According to HSEsol, a (010)-oriented surface of orthorhombic ordered Hf₀.₅Zr₁.₅N (Amm2) (15.2 Å thick film) has a work function of 3.38 eV.